formula  symmetry  functional  remark  result
AgAu2Pb  Cmc21  DFT-HSE06  doubtful  density of states within about 0.2 eV of the Fermi level 0.263 states/eV per atom
Zn₆Se₅Te  P3̄m1, no. 164  DFT (LDA)  -  density of states within about 0.4 eV of the Fermi level 0.238 states/eV per atom
Al₇P₂Bi₃Sb₂  Cm, no. 8  DFT-r2SCAN  -  calculated smallest direct gap 0.500 eV
C₁₀Br₈  P2₁/c, no. 14  PET-MAD-S 1.6+D3(BJ) (machine-learned potential)  -  shear modulus (Hill average) 3.79 GPa; Young's modulus (Hill average) 10.20 GPa; Poisson's ratio (Hill average) 0.346